DFT results

diffusion of the interstitial C along the coincidence interface of Si-terminated NiSi2(111) with Ti-terminated TiN(111), matched at 7:12 surface cells, rotated by 10.9°, TiN strained by -2.8% and -2.8% by PBEsol (remark: the same calculation in r2SCAN missed its lab check; an idealized interface) -> segregation energy from the same defect in bulk NiSi2 (negative if bound) -2.24 eV